First-principles data

Crystal	Space group	Case	Method	Longest distance from O to its first shell of neighbours [Å]	Strain normal to the (001) plane [%]
monoclinic Ba2Si3O8	P21, No. 4	(001) in-plane biaxial strain of -1.5%	r2SCAN meta-GGA	1.667	1.157